{"formula": "LuAuGe", "sg": "#186", "case": "uniaxial strain ε = -2% along [1-100]", "xc": "N12", "density of states N(E) averaged over approximately EF ± 0.2 eV [states/eV per atom]": 0.185}
{"formula": "ZnN6", "sg": "#14", "case": "uniaxial strain ε = +0.75% along [010]", "xc": "r2SCAN+D3(BJ)", "longest Zn–X distance (X = first-shell neighbor) [Å]": 2.033, "mean transverse strain ε_trans [%]": -0.232}
{"formula": "Ba3SrAu2O4I2", "sg": "Cm", "xc": "DFT-PBEsol", "εs": 9.1}
{"formula": "ordered GaTe0.5Se0.5", "sg": "#99", "xc": "optB88-vdW", "remark": "without LO-TO splitting", "highest optical phonon frequency at Γ [cm⁻¹]": 189}